Within r2SCAN+rVV10, InBNP (P-6m2) (remark: doubtful: it relaxed to a cell whose proportions differ from the given one's by over 8%) is found to have a N(E) within ~0.2 eV of E_F of 0.573 states/eV per atom.
orthorhombic ordered Si0.5Ge0.5 (Pmma) (-2% biaxial strain in the (010) plane) was studied in DFT-PBEsol, where its minimum optical phonon frequency ω_min at the Γ point (imaginary modes negative) equals 86.92 1/cm.
trigonal Ba2Bi2Se5 (P-3m1) was studied in rev-vdW-DF2, where its harmonic mean of the directional hole effective masses equals 0.517 m_e, its G_VRH equals 21.39 GPa, its Young's modulus E in the Hill approximation equals 54.03 GPa, its second-order elastic constant C11 equals 71.69 GPa and its second-order elastic constant C12 equals 20.95 GPa.
Within r2SCAN+D3(BJ), hexagonal SnTe2 (tin ditelluride) (P6_3mc) is found to have a N(E) within ~0.2 eV of E_F of 0.318 states/eV per atom.